First-principles data

- Nd2SiO5 [P21/c]: r2SCAN mean Bader basin volume (Nd) 16.3 Å³, mean Bader basin volume (Si) 2.8 Å³, mean Bader basin volume (O) 15.0 Å³
- KMg2FeAlSi3O12 [P1, #1]: r²SCAN+U mean Bader basin volume (K) 20.6 Å³, mean Bader basin volume (Mg) 4.6 Å³, mean Bader basin volume (Fe) 7.0 Å³, mean Bader basin volume (Al) 3.4 Å³, mean Bader basin volume (Si) 2.8 Å³, mean Bader basin volume (O) 16.2 Å³